Computed values

Within PBE0-D3(BJ)//ωB97X-D3(BJ), the gas-phase ion-pair formation e⁻ + SiF2(NMe2) → SiF2⁻ + NMe2⁺ + e⁻ (remark: not checked against measurements; a ground state's spin is unsure; the ion is taken intact, though it has a lower isomer) is found to have a thermochemical reaction threshold ΔE(0 K) of 10.35 eV.

Within r2SCAN+rVV10, the band of the antisymmetric C-H stretch of CH3 bonded to Si (6 modes per cell) at the reacting site after the step O-H* + SiMe3Cl → O-SiMe3* + HCl on amorphous SiO2 with 4.1 OH per nm² (1.5 nm² cell) (remark: such values missed their lab check in r2SCAN+rVV10; one small patch, and a learned potential made the glass; the product may have lower forms) is found to have an intensity-weighted band centre (harmonic) of 3096 cm⁻¹, an anharmonic vibrational frequency in the Morse approximation of 2969 cm⁻¹ and an ω_harm (D in place of H) of 2289 cm⁻¹.

Within r2SCAN, F(i) in gallium mononitride (charge +1, C1 symmetry, local vibrational mode: the highest of 2, mainly a stretch of N-F) (remark: may lie within the host's longitudinal optical band) is found to have a proportion of the vibrational mode's kinetic energy localised on the fluorine of the defect of 0.47, a fraction of the mode's kinetic energy on one N atom 1.52 Å from the defect F atom of 0.32, a kinetic energy distribution (KED) fraction for one nitrogen atom in the vicinity of the defect of 0.09 and a vibration angle of the defect's F atom with respect to the c-axis of 10 deg.

gaseous PO(OH)2⁺ (singlet, cation of: dihydroxooxophosphorus) was studied in ωB97X-D3(BJ), where its Hirshfeld partial charge on phosphorus equals 0.84 e, its partial charge (Hirshfeld) of the lone O on central P equals -0.21 e and its Hirshfeld charge on each OH ligand equals 0.18 e.